Calculated properties

Mg₃ZnO₄ [P3̄m1], P3̄m1 chemical order, 25% hetero-pairs; rigid-ion Morse (force field); energy relative to the ordered P6̄m2 structure -0.567 meV/atom
HfMo₂N₃ [P3̄m1]; PET-OMat-S (machine-learned potential); energy relative to the ordered P6̄m2 structure -3.709 meV/atom
WSSe [P-3m1], P-3m1 order with 0% unlike pairs; GFN1-xTB (tight binding); energy relative to the ordered P6̄m2 structure -1.334 meV/atom
NiCu [Pmma]; MACE-MPA-0 (machine-learned potential); energy relative to the ordered P6̄m2 structure 22.59 meV/atom
LiPb [Fdd2]; GGA-PBEsol (remark: doubtful); energy relative to the ordered P6̄m2 structure -0.465 meV/atom
Ga₂SeS [P3̄m1], P3̄m1 chemical order, 17% hetero-pairs; rev-vdW-DF2 (remark: doubtful: it includes the strain energy of another functional's geometry); energy relative to the ordered P6̄m2 structure 0.131 meV/atom
FeCo₃ [P3̄m1], P3̄m1 chemical order, 25% hetero-pairs; r²SCAN (remark: doubtful: it includes the strain energy of another functional's geometry); energy relative to the ordered P6̄m2 structure -10.40 meV/atom
GeTiO4 [P-3m1], P-3m1 order with 62% unlike pairs; HSE (remark: doubtful: it includes the strain energy of another functional's geometry); energy relative to the ordered P6̄m2 structure 15.51 meV/atom
HfAl [Imma]; GGA-PBE (remark: doubtful: it includes the strain energy of another functional's geometry); energy relative to the ordered P6̄m2 structure -185.1 meV/atom
AgRu [Ama2]; PW91 (remark: doubtful: it includes the strain energy of another functional's geometry); energy relative to the ordered P6̄m2 structure -4.988 meV/atom
Fe3SSe2 [P63/mmc]; LDA (remark: doubtful: it includes the strain energy of another functional's geometry); energy relative to the ordered P6̄m2 structure 8.965 meV/atom
HfZrN₂ [Pmmn]; MACE-MPA-0 (machine-learned potential); energy relative to the ordered P6̄m2 structure -1.774 meV/atom
GeHfO4 [P-3m1], P3m1 order with 25% unlike pairs; GGA-PBE (remark: doubtful: it includes the strain energy of another functional's geometry); energy relative to the ordered P6̄m2 structure 92.43 meV/atom
Ni4AlAs3 [P-3m1], P-3m1 order with 25% unlike pairs; r²SCAN (remark: doubtful: it includes the strain energy of another functional's geometry); energy relative to the ordered P6̄m2 structure -0.201 meV/atom
Mo₂SSe₃ [P3̄m1], P3̄m1 chemical order, 20% hetero-pairs; MS2 (remark: doubtful: it includes the strain energy of another functional's geometry); energy relative to the ordered P6̄m2 structure -0.969 meV/atom
ScTaInC [P3m1], P3m1 chemical order, 17% hetero-pairs; SevenNet-l3i5 (machine-learned potential); energy relative to the ordered P6̄m2 structure 43.76 meV/atom
Y₂CdSe₄ [P3m1], P3m1 chemical order, 50% hetero-pairs; GGA-PBEsol; energy relative to the ordered P6̄m2 structure 59.96 meV/atom
NbVN2 [Ama2]; LDA (remark: doubtful: it includes the strain energy of another functional's geometry); energy relative to the ordered P6̄m2 structure -19.06 meV/atom
MoSSe [P6₃mc]; MACE-MPA-0+D3(BJ) (machine-learned potential); energy relative to the ordered P6̄m2 structure -1.180 meV/atom
TaNbC2 [Ama2]; LDA (remark: doubtful: it includes the strain energy of another functional's geometry); energy relative to the ordered P6̄m2 structure -0.217 meV/atom
HfNbN2 [Pmma]; PET-MAD-S 1.6 (machine-learned potential); energy relative to the ordered P6̄m2 structure 11.80 meV/atom